Computed values

[ωB97X-D3(BJ)] gaseous SnH(NH2)2⁻, singlet, anion of: diamidohydridotin: Sn-H distance (center to ligand) = 1.797 Å, Sn-N distance (center to ligand) = 2.144 Å, H-Sn-N angle = 92 degrees, N-Sn-N angle = 101 degrees
[harmonic transition-state theory on RPBE//rev-vdW-DF2] splitting of CH₃C(O)CCHC(CCH)CH(C)CH₂* into co-products CH₂CH(C)C(CCH)CHC* and CH₃CO* on the (101̄5) face of ruthenium: log10 of the forward rate constant in s⁻¹ (200 °C) = 6.6, log10 of the forward rate constant in s⁻¹ (300 °C) = 7.7, log10 of the forward rate constant in s⁻¹ (400 °C) = 8.5, log10 of the backward rate constant in s⁻¹ (300 °C, per site at unit coverages) = 8.8
[r2SCAN+rVV10] 7 at.% F-doped silica glass (SiOF) modeled as Si₃₆F₈O₆₈, reaction Si-F + HF → Si-F + HF of one molecule with one Si-F bond, at one 1.58 Å bond picked as typical, with the attacked Si bonded to F at 1.58, O at 1.60, O at 1.60 and O at 1.61 Å, and the leaving F to 1 Si, before the molecule comes (remark: the glass is a bond-switching model): Bader charge of the attacked Si = 3.28 e, Bader charge of the leaving F = -0.85 e
[r2SCAN+rVV10//rev-vdW-DF2] Si-precovered (12.8 adatoms/nm²) mixed Co/Si termination of CoSi(100) with one C adatom added, 1.17 nm² cell (remark: the same calculation in rev-vdW-DF2 missed its lab check on clean surfaces; the surface itself rearranges; the slab's lower magnetic state isn't used): formation energy (against CH4(g) and H2(g)) = 2.39 eV, change in adsorption energy from the clean surface (positive if weaker) = -0.39 eV
[r²SCAN] quartz (SiO₂) (#154), Fᵢ center, in its lowest form at each charge (remark: not checked against measurements): relaxation volume (charge -1, Fermi level at the valence band top) = 22.5 Å³, relaxation volume (charge -1, Fermi level at the conduction band bottom) = 7.6 Å³, slope of the formation energy with tensile biaxial strain in the (001) plane (charge -1, Fermi level at the valence band top) = -95 meV/%, slope of the formation energy with tensile strain under uniaxial stress along [100] (charge -1, Fermi level at the valence band top, minimum over orientations) = -77 meV/%, slope of the formation energy with tensile strain under uniaxial stress along [100] (charge -1, Fermi level at the valence band top, maximum over orientations) = -21 meV/%
[DD-PBE0 on HSE06 geometries] indium gallium zinc oxide InGaZnO₄ (#10), Vac_Ga–Hf_In, Ga and Zn ordered in rows, charge -1, spin 1/2, on the In site with 6 O at a mean 2.19 Å, about C1 symmetry, nucleus: O with 2 Ga at 1.90 to 1.91 Å and 1 Zn at 1.99 Å, 2.61 Å from the atom with the most spin: isotropic ¹⁷O hyperfine coupling a = -5.74 MHz, axial ¹⁷O hyperfine coupling b (A∥ = a + 2b) = -5.78 MHz, quadrupole coupling eQVzz/h of ¹⁷O = 5.03 MHz, net spin on the atom (in its Voronoi cell) = 0.029 electrons
[rev-vdW-DF2//r2SCAN+rVV10] clean (110) surface of tungsten, dicarbonyl(methylcyclopentadienyl)(nitrosyl)molybdenum adsorbed on a full inhibitor layer of bis(dimethylamino)dimethylsilane (bound by SiMe2(NMe2)2 → SiC4H12N* + C2H6N*; 1.3 per nm²), 1.48 nm² cell (remark: not checked against measurements): molecular adsorption energy (negative if bound) = -0.22 eV
[transition-state theory with Eckart tunneling on PW6B95-D3(BJ)//ωB97X-D3(BJ)] gas-phase reaction of Ru(CO)₄ with CH₄ giving the oxidative-addition product RuH(CH₃)(CO)₄ (remark: the same calculation in ωB97M-V missed its lab check on rates; may be far slower at low pressure): log10 of the rate constant in cm³ molecule⁻¹ s⁻¹ (100 °C, high-pressure limit) = -23.4, log10 of the rate constant in cm³ molecule⁻¹ s⁻¹ (200 °C, high-pressure limit) = -21.2, log10 of the rate constant in cm³ molecule⁻¹ s⁻¹ (300 °C, high-pressure limit) = -19.7, log10 of the rate constant in cm³ molecule⁻¹ s⁻¹ (400 °C, high-pressure limit) = -18.7
[CCSD(T)//PBE0-D3(BJ)] gas-phase reaction MnCp(vtms)(CO)2 → MnCp(CO)2 + SiMe3(vinyl), vtms: vinyltrimethylsilane (remark: a ground state's spin is unsure): bond dissociation enthalpy at 298 K = 166.2 kJ/mol
[harmonic transition-state theory on RPBE//rev-vdW-DF2] the reaction Si2H6* + Cl* → SiH3SiH2* + HCl* on Rh(111) precovered with 6.0 Cl per nm², 1.01 nm² cell (remark: a bond is so stretched that an adsorbate may be little more than its pieces; an adsorbed state may be short-lived; the path may rise further; only an estimate, as no saddle converged): log10 of the backward rate constant in s⁻¹ (300 °C, per site at unit coverages) = -7.4
[r2SCAN+rVV10] clean Si0.75Ge0.25(001)-2×1, gain peak (mostly the antisymmetric Si-H stretch of SiH2 bonded to Si) in the infrared difference spectrum (after less before, reacting groups only, field normal to the surface, 20 cm-1 line width) of the step Si2H6(g) → Si2H5* + H* (at the two atoms of one dimer (bare Si and bare Si)), 2.4 nm² cell (remark: not checked against measurements; this method's intensities are noisy on Si and Ge, and weak ones by twofold or more; the product may have lower forms): infrared intensity gained (per cell, as that of one line of the same height) = 43 km/mol
[HSE06] wurtzite BeO (P63mc), interstitial Cu (remark: a lower state may be missing; the carriers may be the host's own; less sure for a partly filled d or f shell; a charge may not be stable; the host's gap may be too narrow; this method missed its lab check): transition level above valence band (+3/+2) = 0.11 eV, transition level below conduction band (+3/+2) = 9.46 eV
[ωB97M-V/SMD//B3LYP-D4 with no outer waters] aqueous [CrO3F]⁻, tetrahedral, singlet: HOMO energy = -10.592 eV, LUMO energy (may be a diffuse state) = -0.467 eV, continuum solvation energy = -234.8 kJ/mol, dipole moment (about the center of mass) = 0.88 D
[ωB97M-V//ωB97X-D3(BJ)] gaseous MoCpH, name: (cyclopentadienyl)hydridomolybdenum (remark: not checked against measurements): anion vertical detachment energy = 1.05 eV
[B2GP-PLYP-D3(BJ)//ωB97X-D3(BJ)] loss of H₂O from Mo(CO)₄(OH₂) to give Mo(CO)₄ in the gas phase (remark: not checked against measurements): bond dissociation energy at 0 K = 0.98 eV
[PBE0-D3(BJ)//ωB97X-D3(BJ)] the gas-phase dissociation In(allyl) → In + allyl (remark: not checked against measurements; a structure keeps a stray imaginary mode): bond dissociation energy at 0 K = 1.85 eV